When F2 In1 O6 Se2 Tl1 in Pm is calculated with N12 (remark: doubtful: it includes the strain energy of another functional's geometry), the mixing enthalpy with respect to P21/m InSeO3F and P21/m TlSeO3F is 6.931 meV atom⁻¹.